DFT results

a freestanding HfO2 membrane with (100) faces and 2 cation layers, derived from the polar oIII polymorph (Pca2_1) (polar axis along c, 2 O per surface replaced by 2 F each, per 25 Å² cell) was studied in HSE06 on r2SCAN+rVV10 geometries (remark: not checked against measurements; rough, as the bare film leaves this phase), where its ΔE_rxn per O exchanged for 2 F (clean-slab reference, HF consumed, H2O formed, negative if favored) equals -1.872 eV.